Simulation summary

Compound & Space group & System & Method & Remark & Result \\
\hline
Bi2PbSe4 & R-3m & - & r²SCAN+rVV10 & - & DOS effective mass md* of the conduction band 0.24 m_e; effective density of states for electrons at T = 300 K 2.9e+18 cm⁻³; energy separation between the two lowest conduction bands 0.79 eV; valence-band hole effective mass 0.38 m_e; hole DOS effective mass 0.37 m_e; effective density of states in the valence band at 300 K 5.7e+18 cm⁻³ \\
RbCsSe3 & Cmc2_1 & - & r²SCAN+rVV10 shifted to the HSE06 gap & - & calculated absorption onset relative to the band gap 0.13 eV; direct optical absorption onset E_onset at 10 μm⁻¹ 2.47 eV; α_dir(589 nm) 4.6 per μm; ideal PCE at 0.5 μm absorber thickness (direct transitions only) 23.8 % \\
Sn2Co & C2/m & recoil-free γ-ray resonance absorption by tin-119 & r2SCAN & - & site-averaged isomer shift δIS (CaSnO3 or SnO2 reference) 2.16 mm/s \\
CoTiTeO6 & P-31c & - & r²SCAN+U & - & E_f -1.89 eV per atom \\
AuAgY & P4/mmm & - & r2SCAN & metallic, and in good metals electrons carry most of the heat & B/G 2.67; P-wave velocity VP 3.70 km s⁻¹; speed of sound (transverse waves) 1.85 km s⁻¹; mean acoustic wave velocity 2.08 km s⁻¹; Debye temperature TD 224 K; κph,min 0.54 W/mK \\
SnRh6Ta & P4/mmm & - & r2SCAN & - & number of 5p electrons per tin atom in filled states 2.5; normalized first moment of the occupied Sn 5p projected density of states about EF -4.33 eV \\
SrMg8Ag4 & I4/mmm & - & r2SCAN & - & mean interband ε″ (800–2500 nm) 41 \\
Ca2ZnGa7 & P-4m2 & - & r2SCAN & - & Fermi-level DOS projected onto Ca 3d orbitals (per eV per Ca atom) 0.18; Fermi-level DOS projected onto Zn 3d orbitals (per eV per Zn atom) 0.010; Fermi-level DOS projected onto Ga 4s orbitals (per eV per Ga atom) 0.038; Fermi-level DOS projected onto Ga 4p orbitals (per eV per Ga atom) 0.18 \\
Y3DyN4 & Pm-3m & - & r²SCAN shifted to the HSE06 gap & - & α_dir(589 nm) 19 per μm; ideal PCE at 0.5 μm absorber thickness (direct transitions only) 23.6 % \\
AuCa3Sr & P2_1/m & - & r2SCAN & - & E_f -0.35 eV per atom \\
Ni4Sc3Si4 & Immm & - & r2SCAN & - & ħω_p (intraband, unscreened) 2.81 eV; lowest principal unscreened plasma frequency 2.12 eV; opaque-surface solar absorptance α_sol 49 %; visible light transmission (VLT) through a 10 nm film 23 %; mean interband ε″ (800–2500 nm) 22 \\
Hg3SnO2F6 & P-3m1 & - & r²SCAN+rVV10 shifted to the HSE06 gap & - & direct optical absorption onset E_onset at 1 μm⁻¹ 3.61 eV; calculated absorption onset relative to the band gap 0.22 eV; direct optical absorption onset E_onset at 10 μm⁻¹ 5.66 eV; α_dir(589 nm) 0.00 per μm; ideal PCE at 0.5 μm absorber thickness (direct transitions only) 0.8 % \\
Y2Co(SO4)2(TeO3)2 & P-1 & - & r²SCAN+U & - & dNN(S–O) 1.47 Å; dNN(Te–O) 1.88 Å; dNN(Co–O) 2.06 Å; dNN(Y–O) 2.26 Å \\
PtNi3O6 & R3 & - & r²SCAN+U & - & logarithmic volume derivative of the magnetic moment 1.00; bulk modulus B 194 GPa \\
UK3Rb2S6 & C2/m & - & r²SCAN+rVV10 & - & average atomic basin volume of rubidium from Bader analysis 27.9 Å^3; average atomic basin volume of potassium from Bader analysis 22.8 Å^3; average atomic basin volume of uranium from Bader analysis 17.4 Å^3; average atomic basin volume of sulfur from Bader analysis 36.9 Å^3 \\
MnK2CsH6 & I4/mmm & - & r2SCAN & - & E_f -0.19 eV per atom \\